Computed values

BaAgZn2 (R3m), (11-20) surface, 4.5 Å film | LDA (remark: doubtful: it includes the strain energy of another functional's geometry) | surface energy per unit area 0.81 J/m^2
IrSr2N2 (I4/mmm), (001) surface plane, 18.6 Å film | vdW-DF-cx (remark: doubtful: it includes the strain energy of another functional's geometry) | surface energy per unit area 0.88 J/m^2
Bi3NaO4Br2 (Amm2), (110) surface plane, 5.9 Å film | GGA-PBEsol | surface energy per unit area 0.59 J/m^2
C54 Al2Ru, (001) surface plane, 8.8 Å film | LDA (remark: doubtful: it includes the strain energy of another functional's geometry) | surface energy per unit area 2.32 J/m^2
Zn3AgRh2 (Cmmm), (010) surface plane, 19.0 Å film | rev-vdW-DF2 (remark: doubtful: it includes the strain energy of another functional's geometry) | surface energy per unit area 1.78 J/m^2
Pd8Pt3Mg2 (P-1), (010) surface plane, 17.7 Å film | GGA-PBEsol | surface energy per unit area 1.87 J/m^2
Sc5Fe (C2/m), (100) surface, 15.3 Å film | MS-PBEl (remark: doubtful: it includes the strain energy of another functional's geometry) | surface energy per unit area 1.05 J/m^2
AlY4Cl5 (C2/m), (010) surface plane, 7.5 Å film | HISS (remark: doubtful: it includes the strain energy of another functional's geometry) | surface energy per unit area 0.65 J/m^2